According to rev-vdW-DF2 with spin-orbit coupling, 6L WS2 with layer sequence AbA–BcB–CaC–BcB–AbA–BcB (bottom to top) (sites lettered from the bottom, anions in capitals) (remark: not checked against measurements) has a VBM weight on layer 6 from the bottom of 1 %, a CBM energy at 0.53 of the distance from Γ to K, referenced to the top-surface vacuum level of -4.411 eV, a layer 1 contribution to the CBM (layers counted from the bottom) of 5 %, a layer 2 contribution to the CBM (layers counted from the bottom) of 10 %, a layer 3 contribution to the CBM (layers counted from the bottom) of 13 % and a layer 4 contribution to the CBM (layers counted from the bottom) of 26 %.
According to HSE06 ΔSCF on r²SCAN+rVV10 geometries, an N atom (in a molecule with no bond to the surface; bonded to 2 C and Hf; one of 3 alike) of intact adsorbed HfCp(NMe2)3 on amorphous SiO2 with 4.1 OH groups/nm² (coverage 0.69 per nm²) (remark: not checked against measurements; one small patch, and a learned potential made the glass; the surface is metastable, as it has a lower form; at best metastable, as a reacted form is lower) has a core-level shift of N 1s, referenced to N bonded to 2 C and Hf in isolated HfCp(NMe2)3, mean of 3 such atoms of 0.62 eV.
At the HSE06 ΔSCF on r²SCAN geometries level, a complex of indium at the hafnium position and niobium at the hafnium position in monoclinic hafnium dioxide (charge 0, atom: O with 1 Nb at 1.88 Å, 1 Hf at 2.13 Å and 1 In at 2.31 Å, 1.9 Å from the defect) (remark: such values missed their lab check) shows an O 1s XPS chemical shift vs. the equivalent site in the defect-free crystal of 0.29 eV and an O 1s binding energy minus its site-averaged value in the defect-free lattice of 0.03 eV.
According to r²SCAN on r²SCAN+rVV10 geometries, a C atom (in a molecule with no bond to the surface; bonded to H and 2 C; one of 5 alike) of intact adsorbed SiPh(OMe)3 on β-Si3N4(0001) surface with 6.0 NH2 and 6.0 NH groups per nm² (coverage 0.67 per nm²) has a Bader charge on C in the ground state of -0.04 e and a difference between the highest and lowest initial-state C 1s shifts of like atoms of 0.29 eV.
At the PBEsol level, randomly placed Ti atoms on Si sites in TiSi (space group Pnma) (6.2 per 100 lattice sites, or 12% of the Si sites, begun with parallel moments) (remark: relaxed without spin) shows an atomic RMSD from ideal lattice sites of 0.15 angstrom and a largest principal strain against the equal-volume perfect lattice in any cell, good to 2 points of 2.9 %.
According to r²SCAN+rVV10, a free-standing (110) film of 4 cation layers cut from rutile (P42/mnm) TiO2 (2×1 cell, with 1 × (O replaced by 2 Cl) on each face per 38 Å² cell) (remark: not checked against measurements) has a surface energy γ (mean of both faces, relative to the crystal and free HCl and H2O at 0 K) of 0.46 J m-2, a ΔE_rxn per O exchanged for 2 Cl (clean-slab reference, HCl consumed, H2O formed, negative if favored) of -0.897 eV, a magnitude of the vacuum-level offset between the two faces of 0.00 eV and a shift in bulk-based ionization potential from the bare-slab value (averaged over both surfaces) of 0.65 eV.
According to r²SCAN on r²SCAN+rVV10 geometries, the reaction Se-Se + H2 → Se-H + H-Se of one molecule with one Se-Se bond in non-crystalline As2Se3 (at one 2.37 Å bond picked for a low product, with the attacked Se bonded to 1 Se and 1 As, and the leaving Se to 1 Se and 1 As at an angle of 97° to the bond) (remark: barely checked against measurements; a learned potential made the glass; other bonds change too; probably about 0.2 eV too low, to judge by coupled cluster on molecules) has a relative TS energy ΔETS (w.r.t. the gas-phase reactant and guest-free glass) of 1.93 eV and an activation barrier ΔE‡ referenced to the molecule's most stable precursor state at the bond of 1.62 eV.
At the r²SCAN + T-matrix and Boltzmann transport level, gallium at the beryllium position in wurtzite beryllia (charge -1, no free-carrier scattering, 1e20 defects/cm³, averaged over directions) (remark: this method missed its lab check on dopants that give free carriers; the defect's scattering is probably a little low) shows a κL (300 K, defect IFC perturbation only) of 127 W/(m·K).
According to HSE06, an oxygen interstitial in baddeleyite (zirconium oxide) (net spin 1 μB at charge +1 and 0 μB at charge 0) (remark: one charge is never the lowest (negative U); the host also self-traps holes; such energies were too low in their lab check) has a vertical optical ionization energy, hole to the valence band, initial charge state +1 of 2.73 eV.
According to r²SCAN with HSE06 band edges + a polaron self-interaction correction, K on In's site in InAl3As4 (space group P-43m) (an ordered alloy) (remark: may be too deep; a charge may not be stable) has a double acceptor level (-1/-2) above Ev of 1.30 eV and a double acceptor level (-1/-2) below Ec of 0.85 eV.
According to BEEF-vdW on rev-vdW-DF2 geometries, an ordered monolayer of the amine C8H19N (R-NH2 → RNH2*, R = octyl) on bare Cu(110) (remark: this kind of calculation missed its lab check) has a surface coverage that minimizes the energy per molecule (out of 3.72, 4.46 and 5.58) of 3.72 molecules/nm².
At the r²SCAN level, beryllium at the gallium position in CuAu-I ordered As2GaIn (In and Ga in alternate (001) planes (the real alloy is mostly random), charge -1, D2d symmetry, local vibrational mode: the 2nd highest of 2) shows a proportion of the vibrational mode's kinetic energy localised on the beryllium of the defect of 0.93 and an angle between the c axis and the displacement of the defect Be atom of 1 deg.